DFT results

formula; case; functional; remark; result
gaseous WF5(OiPr)⁻; doublet, anion of: pentafluoro(isopropoxo)tungsten; ωB97X-D3(BJ); -; "q_Hirshfeld(W) 0.68 e; minimum Hirshfeld charge on a single F atom -0.30 e; highest q_Hirshfeld among the F atoms -0.26 e; Hirshfeld charge q(OiPr) -0.21 e; Hirshfeld atomic spin population of tungsten 0.79; lowest Hirshfeld spin population on a single F atom 0.00"
gaseous WBr3⁺; triplet, cation of: tungsten tribromide; ωB97X-D3(BJ); a ground state's spin is unsure; "q_Hirshfeld(W) 0.59 e; minimum Hirshfeld charge on a single Br atom 0.10 e; highest q_Hirshfeld among the Br atoms 0.16 e; Hirshfeld atomic spin population of tungsten 1.81; lowest Hirshfeld spin population on a single Br atom 0.02; highest Hirshfeld-partitioned spin population at a single Br center 0.15"
gaseous WO2(NH2); name: amidodioxotungsten; ωB97X-D3(BJ); -; "q_Hirshfeld(W) 0.75 e; Hirshfeld charge q(O) per atom -0.37 e; Hirshfeld charge on the NH2 ligand -0.02 e; Hirshfeld atomic spin population of tungsten 0.98; unpaired spin population on each oxygen from Hirshfeld analysis 0.01; Hirshfeld spin population of the amido group 0.01"
gaseous WF5(OEt); name: ethoxopentafluorotungsten; ωB97X-D3(BJ); -; "q_Hirshfeld(W) 0.93 e; minimum Hirshfeld charge on a single F atom -0.20 e; highest q_Hirshfeld among the F atoms -0.19 e; stockholder (Hirshfeld) charge on the EtO ligand 0.04 e"
gaseous WCl2⁺; quartet, cation of: tungsten dichloride; ωB97X-D3(BJ); -; "q_Hirshfeld(W) 0.82 e; Hirshfeld charge q(Cl) per atom 0.09 e; Hirshfeld atomic spin population of tungsten 2.94; unpaired spin population on each chlorine from Hirshfeld analysis 0.03"
gaseous WCl2(OH)⁻; triplet, anion of: dichloro(hydroxo)tungsten; ωB97X-D3(BJ); a ground state's spin is unsure; "q_Hirshfeld(W) -0.10 e; Hirshfeld charge q(Cl) per atom -0.33 e; Hirshfeld charge on the OH ligand -0.24 e; Hirshfeld atomic spin population of tungsten 1.78; unpaired spin population on each chlorine from Hirshfeld analysis 0.09; Hirshfeld spin on the coordinated OH group 0.05"
gaseous WI3⁺; triplet, cation of: tungsten triiodide; ωB97X-D3(BJ); a ground state's spin is unsure; "q_Hirshfeld(W) 0.40 e; minimum Hirshfeld charge on a single I atom 0.16 e; highest q_Hirshfeld among the I atoms 0.22 e; Hirshfeld atomic spin population of tungsten 1.84; lowest Hirshfeld spin population on a single I atom 0.01; highest Hirshfeld-partitioned spin population at a single I center 0.16"
gaseous W(tBu)F5; name: (tert-butyl)pentafluorotungsten; ωB97X-D3(BJ); -; "q_Hirshfeld(W) 0.91 e; t-butyl Hirshfeld charge 0.00 e; minimum Hirshfeld charge on a single F atom -0.19 e; highest q_Hirshfeld among the F atoms -0.17 e"
gaseous WCl5(SH)⁻; doublet, anion of: pentachloro(sulfanyl)tungsten; ωB97X-D3(BJ); -; "q_Hirshfeld(W) 0.41 e; minimum Hirshfeld charge on a single Cl atom -0.31 e; highest q_Hirshfeld among the Cl atoms -0.22 e; Hirshfeld partial charge of the hydrosulfido ligand -0.16 e; Hirshfeld atomic spin population of tungsten 0.78; lowest Hirshfeld spin population on a single Cl atom 0.00"
gaseous WCl5(C2H4)⁺; singlet, cation of: pentachloro(ethylene)tungsten; ωB97X-D3(BJ); -; "q_Hirshfeld(W) 0.63 e; minimum Hirshfeld charge on a single Cl atom 0.02 e; highest q_Hirshfeld among the Cl atoms 0.10 e; Hirshfeld group charge of the ethene (C2H4) moiety 0.20 e"
gaseous WF3; name: tungsten trifluoride; ωB97X-D3(BJ); a ground state's spin is unsure; "q_Hirshfeld(W) 0.69 e; Hirshfeld charge q(F) per atom -0.23 e; Hirshfeld atomic spin population of tungsten 2.73; unpaired spin population on each fluorine from Hirshfeld analysis 0.09"
gaseous W(CO)3(PH3); name: tricarbonyl(phosphine)tungsten; ωB97X-D3(BJ); -; "q_Hirshfeld(W) 0.22 e; lowest CO ligand charge (Hirshfeld) -0.16 e; most positive stockholder (Hirshfeld) charge on a single carbon monoxide ligand -0.09 e; Hirshfeld (stockholder) charge on the phosphane ligand 0.21 e"
gaseous WOCl4(SMe2); name: tetrachloro(dimethyl sulfide)oxotungsten; ωB97X-D3(BJ); -; "q_Hirshfeld(W) 0.60 e; q_Hirshfeld(O) -0.23 e; Hirshfeld charge q(Cl) per atom -0.14 e; Hirshfeld charge on the dimethyl sulfide ligand 0.18 e"
gaseous WHF; name: fluorohydridotungsten; ωB97X-D3(BJ); -; "q_Hirshfeld(W) 0.38 e; q_Hirshfeld(H) -0.13 e; q_Hirshfeld(F) -0.25 e; Hirshfeld atomic spin population of tungsten 3.86; Hirshfeld atomic spin population of hydrogen 0.04; Hirshfeld atomic spin population of fluorine 0.10"
gaseous WOCl4⁺; doublet, cation of: tetrachlorooxotungsten; ωB97X-D3(BJ); -; "q_Hirshfeld(W) 0.74 e; q_Hirshfeld(O) -0.15 e; minimum Hirshfeld charge on a single Cl atom 0.07 e; highest q_Hirshfeld among the Cl atoms 0.14 e; Hirshfeld atomic spin population of tungsten 0.01; Hirshfeld atomic spin population of oxygen 0.00"
gaseous WH2F4; name: tetrafluorodihydridotungsten; ωB97X-D3(BJ); -; "q_Hirshfeld(W) 0.83 e; Hirshfeld charge q(H) per atom -0.03 e; Hirshfeld charge q(F) per atom -0.19 e"